Q: What does r2SCAN meta-GGA give for Sr2MgAg2Zn (Ibam)?
A: The average volume of strontium atoms by Bader partitioning is 23.5 Å³, the average volume of magnesium atoms by Bader partitioning is 9.6 Å³, the average volume of silver atoms by Bader partitioning is 42.4 Å³ and the average volume of zinc atoms by Bader partitioning is 21.1 Å³.

Task: estimate the r2SCAN+rVV10 result for Ag<sub>2</sub>SnBi intermetallic (Pbcm, No. 57).
Answer: average volume of silver atoms by Bader partitioning 20.5 Å³, average volume of tin atoms by Bader partitioning 25.2 Å³ and average volume of bismuth atoms by Bader partitioning 29.6 Å³

Task: estimate the r2SCAN+U result for mercury plutonium ruthenium oxide (HgPuRuO<sub>6</sub>) (C2/c, No. 15).
Answer: average volume of mercury atoms by Bader partitioning 19.4 Å³, average volume of plutonium atoms by Bader partitioning 15.2 Å³, average volume of ruthenium atoms by Bader partitioning 10.0 Å³ and average volume of oxygen atoms by Bader partitioning 13.5 Å³

Q: What does r2SCAN meta-GGA give for rubidium rhodium neptunium sulfide (Rb<sub>2</sub>Rh<sub>2</sub>NpS<sub>6</sub>) (C2/m, No. 12)?
A: The average volume of rubidium atoms by Bader partitioning is 27.4 Å³, the average volume of rhodium atoms by Bader partitioning is 14.2 Å³, the average volume of neptunium atoms by Bader partitioning is 18.8 Å³ and the average volume of sulfur atoms by Bader partitioning is 25.9 Å³.

Task: estimate the r2SCAN+rVV10 result for CaHPO3·H2O (P21/c).
Answer: average volume of calcium atoms by Bader partitioning 11.8 Å³, average volume of hydrogen atoms by Bader partitioning 4.3 Å³, average volume of phosphorus atoms by Bader partitioning 3.6 Å³ and average volume of oxygen atoms by Bader partitioning 16.2 Å³

Q: What does r2SCAN meta-GGA give for Sr<sub>5</sub>MgAg<sub>2</sub> intermetallic (I4/mcm, No. 140)?
A: The average volume of strontium atoms by Bader partitioning is 27.9 Å³, the average volume of magnesium atoms by Bader partitioning is 74.8 Å³ and the average volume of silver atoms by Bader partitioning is 46.4 Å³.

Q: What does r2SCAN meta-GGA give for Co4Ir3 (I4/mmm)?
A: The average volume of cobalt atoms by Bader partitioning is 10.2 Å³ and the average volume of iridium atoms by Bader partitioning is 15.7 Å³.

Task: estimate the r2SCAN meta-GGA result for barium copper indium germanide (BaCuIn<sub>2</sub>Ge) (I4mm, No. 107).
Answer: average volume of barium atoms by Bader partitioning 26.6 Å³, average volume of copper atoms by Bader partitioning 18.8 Å³, average volume of indium atoms by Bader partitioning 24.7 Å³ and average volume of germanium atoms by Bader partitioning 27.1 Å³

Task: estimate the r2SCAN meta-GGA result for NbIr3 (Pm-3m).
Answer: average volume of niobium atoms by Bader partitioning 11.0 Å³ and average volume of iridium atoms by Bader partitioning 16.1 Å³

Q: What does r2SCAN meta-GGA give for BaF<sub>4</sub>O<sub>2</sub>W (P2/c, No. 13)?
A: The average volume of barium atoms by Bader partitioning is 24.3 Å³, the average volume of tungsten atoms by Bader partitioning is 9.0 Å³, the average volume of oxygen atoms by Bader partitioning is 17.4 Å³ and the average volume of fluorine atoms by Bader partitioning is 14.2 Å³.

Q: What does r2SCAN meta-GGA give for silver palladium sulfide (AgPd<sub>3</sub>S<sub>4</sub>) (P4<sub>2</sub>/m, No. 84)?
A: The average volume of silver atoms by Bader partitioning is 19.2 Å³, the average volume of palladium atoms by Bader partitioning is 17.3 Å³ and the average volume of sulfur atoms by Bader partitioning is 18.8 Å³.

Task: estimate the r2SCAN meta-GGA result for scandium gallium germanide (Sc<sub>2</sub>GaGe<sub>2</sub>) (P4/mbm, No. 127).
Answer: average volume of scandium atoms by Bader partitioning 11.9 Å³, average volume of gallium atoms by Bader partitioning 21.3 Å³ and average volume of germanium atoms by Bader partitioning 23.6 Å³

Q: What does r2SCAN meta-GGA give for niobium iron silicide (Nb<sub>5</sub>Fe<sub>4</sub>Si<sub>4</sub>) (I4/m, No. 87)?
A: The average volume of niobium atoms by Bader partitioning is 15.0 Å³, the average volume of iron atoms by Bader partitioning is 12.0 Å³ and the average volume of silicon atoms by Bader partitioning is 16.1 Å³.

Task: estimate the r2SCAN meta-GGA result for SeO<sub>2</sub> (selenium dioxide) (P4<sub>1</sub>2<sub>1</sub>2, No. 92).
Answer: average volume of selenium atoms by Bader partitioning 14.0 Å³ and average volume of oxygen atoms by Bader partitioning 15.1 Å³

Task: estimate the r2SCAN+rVV10 result for PRbSe<sub>3</sub> (P3<sub>1</sub>21, No. 152).
Answer: average volume of rubidium atoms by Bader partitioning 28.1 Å³, average volume of phosphorus atoms by Bader partitioning 15.3 Å³ and average volume of selenium atoms by Bader partitioning 35.1 Å³

Task: estimate the r2SCAN meta-GGA result for lacunar spinel GaMo<sub>4</sub>S<sub>8</sub> (F-43m, No. 216).
Answer: average volume of gallium atoms by Bader partitioning 12.6 Å³, average volume of molybdenum atoms by Bader partitioning 12.8 Å³ and average volume of sulfur atoms by Bader partitioning 21.3 Å³